DFT results

Crystal, Symmetry, Functional, Average DOS within approximately ±0.4 eV of the Fermi level [states/eV per atom], Enthalpy of mixing ΔH_mix from the P-4m2 end members Au2AgIn2Sn and Cu2AgIn2Sn [meV/atom]
Cu3AuAg2In4Sn2, Fmm2, PBEsol, 0.343, 2.393